Computed values

* ordered CdS₀.₇₅Te₀.₂₅(010) slab in #8, slab thickness = 10.6 Å: HSE06 mean NN distance 2.541 angstrom, film thickness (nucleus to nucleus) 9.603 angstrom, minimum interatomic distance 2.438 angstrom
* ordered In₀.₂Al₀.₈Sb(100) slab in #82, slab thickness = 14.8 Å: PBEsol mean NN distance 2.695 angstrom, film thickness (nucleus to nucleus) 13.73 angstrom, minimum interatomic distance 2.636 angstrom
* Zr₂CuZn₆, (0001) film, thickness ≈ 11 Å, indices referred to the ordered cell, Mg substituted for the outermost Zn: PBEsol mean NN distance 2.605 angstrom, distance between the outermost atomic planes 9.919 angstrom, distance from a substituted site to the nearest host atom in the film 2.628 angstrom
* Zr₄AuGa(101) slab in #124, slab thickness = 8.4 Å: r2SCAN mean NN distance 2.794 angstrom, film thickness (nucleus to nucleus) 6.753 angstrom, minimum interatomic distance 2.686 angstrom
* Sr₂RhGa₆(101̄0) slab in #164, slab thickness = 5.2 Å: PBEsol mean NN distance 2.664 angstrom, film thickness (nucleus to nucleus) 3.536 angstrom, minimum interatomic distance 2.478 angstrom
* ZrNb₂N(100) slab in #129, slab thickness = 9.8 Å: r2SCAN mean NN distance 2.293 angstrom, film thickness (nucleus to nucleus) 8.293 angstrom, minimum interatomic distance 1.952 angstrom
* RuCo₆(101̄1) slab in #148, slab thickness = 12.4 Å: r2SCAN mean NN distance 2.424 angstrom, film thickness (nucleus to nucleus) 11.63 angstrom, minimum interatomic distance 2.318 angstrom
* ordered GeS₀.₅Te₀.₅ in #26, sheet, 2-layer stack: r2SCAN+rVV10 mean NN distance 2.494 angstrom, distance between the outermost atomic planes 8.295 angstrom, mean interlayer distance 5.603 angstrom
* Hf₂PbC MAX phase(112̄0) slab, slab thickness = 5.0 Å: r2SCAN mean NN distance 2.385 angstrom, film thickness (nucleus to nucleus) 3.330 angstrom, minimum interatomic distance 2.137 angstrom
* HfMnO₄(010) slab in #13, slab thickness = 5.1 Å: HSE06 (remark: not the ground state) mean NN distance 1.844 angstrom, film thickness (nucleus to nucleus) 4.197 angstrom, minimum interatomic distance 1.771 angstrom
* Y2CN2O2 in P-3m1, (11-20) surface, 7.4 Å film: HSE06 mean NN distance 1.752 angstrom, film thickness (nucleus to nucleus) 5.543 angstrom, minimum interatomic distance 1.222 angstrom
* RbNbCl₆(112̄0) slab in #166, slab thickness = 19.2 Å: HSE06 mean NN distance 2.487 angstrom, film thickness (nucleus to nucleus) 18.32 angstrom, minimum interatomic distance 2.326 angstrom
* MgRu2Ge2 in I4/mmm, (100) surface, 8.4 Å film: r2SCAN mean NN distance 2.501 angstrom, film thickness (nucleus to nucleus) 6.645 angstrom, minimum interatomic distance 2.384 angstrom
* CsAuClF₂(100) slab in #12, slab thickness = 9.4 Å: r2SCAN mean NN distance 2.264 angstrom, film thickness (nucleus to nucleus) 10.30 angstrom, minimum interatomic distance 1.927 angstrom
* Pd3Cu7 in C2/m, (100) surface, 19.3 Å film: r2SCAN mean NN distance 2.545 angstrom, film thickness (nucleus to nucleus) 18.04 angstrom, minimum interatomic distance 2.483 angstrom
* ErCu2Si2 in I4/mmm, (100) surface, 7.8 Å film: PBEsol mean NN distance 2.450 angstrom, film thickness (nucleus to nucleus) 6.157 angstrom, minimum interatomic distance 2.306 angstrom